First-principles data

| crystal | space group | theory | result |
|---|---|---|---|
| TiVRuSn | F-43m | DFT (r2SCAN) | magnetic moment 0.75 μB/atom |
| NaTl-type LiZn | Fd-3m | DFT (r2SCAN) | reflectance (450 nm) 76 %; reflectance (550 nm) 90 %; reflectance (633 nm) 92 %; reflectance (650 nm) 92 % |
| MgPdPtZn | I-4m2 | DFT (r2SCAN) | width of hyperbolic range 0.00 eV; mean interband ε2 from 800 to 2500 nm 24 |
| Pb2AcPaS6 | R3 | r2SCAN+rVV10 | mean Bader basin volume (Pb) 25.9 Å³; mean Bader basin volume (Ac) 25.5 Å³; mean Bader basin volume (Pa) 19.1 Å³; mean Bader basin volume (S) 32.1 Å³ |
| Nb6NiCu | I4/mmm | DFT (r2SCAN) | volume 16.3 Å³/atom |
| ordered KFeSe0.5S1.5 | P1 | r2SCAN+rVV10 | formation energy -1.00 eV/atom |
| ZrNa2Sb2Se6 | C2/m | r2SCAN+rVV10 | electron mass (along a) 0.49 m_e; electron mass (along b) 1.1 m_e; electron mass (normal to the ab plane) 12 m_e |
| Pt3Cu3Zn2 | Pmmm | DFT (r2SCAN) | mean Bader charge (Pt) -0.64 e; mean Bader charge (Cu) 0.23 e; mean Bader charge (Zn) 0.61 e |
| laihunite (Fe3Si2O8) | - | r2SCAN+SOC | magnetic anisotropy constant 1.24 MJ/m³; magnetic anisotropy energy 0.37 meV per magnetic atom |
| Ag3LaP2S8 | C2/c | DFT (r2SCAN) | electrons per atom (filled shells, S 3p) 4.6; band centre from the valence band top (filled shells, S 3p) -2.85 eV |
| Ga3RuSc | Pm-3m | DFT (r2SCAN) | permittivity at 633 nm (ε1) 5.8; permittivity at 633 nm (ε2) 26 |
| Ti2CoB2 | Cmmm | DFT (r2SCAN) | interband ε2 (3 eV) 18; interband ε2 (5 eV) 11 |